DFT results

intermetallic Ru2Rh3 (#166) / r²SCAN / modulus of rigidity (G) 152 GPa / elastic modulus (E) 390 GPa
Cd2TeSe (P-4m2), (110) surface / r²SCAN+rVV10 / surface energy per unit area 0.47 J m⁻²
SrNi2AlSi (P4/nmm) / r²SCAN, with faces that a learned potential relaxed and DFT didn't / formation energy of a 5 nm nanoparticle from MLIP-relaxed slabs (no DFT relaxation) -0.431 eV atom⁻¹
Ni3Mn3(AsO4)4 (01-12) (#155) / r²SCAN+U / surface energy per unit area 0.94 J m⁻²
titanium vanadium molybdenum oxide TiV4MoO9 (#147), (01-12) face / RPBE / ΔE_H (RPBE) 0.03 eV
potassium tin oxide K2Sn3O7 (#62) / r²SCAN / net magnetic moment μ 0.00 μB/atom
CoCu12 (Im-3) / PBEsol / modulus of rigidity (G) 38 GPa / elastic modulus (E) 105 GPa
Al5O3N3 (#25) / r²SCAN / modulus of rigidity (G) 71 GPa / elastic modulus (E) 180 GPa
WC-type niobium nitride (20-21) / PBEsol / surface energy per unit area 2.99 J m⁻²
lithium platinum silicide Li2PtSi3 (#194), (10-10) face / RPBE / ΔE_C (RPBE) 2.72 eV
actinium copper phosphide AcCu2P2 (#62), spin-unpolarized / r²SCAN / D_calc 7.46 g/cm³ / crystal binding energy relative to isolated atoms 4.46 eV atom⁻¹ / N(EF) 0.431 per eV per atom
face-centered cubic rhodium / r²SCAN / D_calc 12.45 g/cm³ / energy above the convex hull of competing phases 1 meV per atom / crystal binding energy relative to isolated atoms 5.42 eV atom⁻¹ / N(EF) 1.24 per eV per atom [measured: density = 12.4 g/cm³ (cubic), cohesive energy = 5.752 eV per atom (0 K)]
Mg2TeO5 (100) (#63) / r²SCAN / surface energy per unit area 0.93 J m⁻²
thallium scandium telluride TlSc13Te20 (#12) / r²SCAN+rVV10 / D_calc 5.19 g/cm³ / energy above the convex hull of competing phases 43 meV per atom / crystal binding energy relative to isolated atoms 4.51 eV atom⁻¹
hafnium tungsten carbide HfWC2 (#194), (10-12) face / r²SCAN / surface energy per unit area 2.71 J m⁻²
niobium chromium silicide NbCrSi (#189) / r²SCAN / D_calc 6.53 g/cm³ / energy above the convex hull of competing phases 29 meV per atom / crystal binding energy relative to isolated atoms 5.33 eV atom⁻¹ / N(EF) 0.48 per eV per atom [measured: density = 6.6 g/cm³ (Fe2P type, direct density measurement)]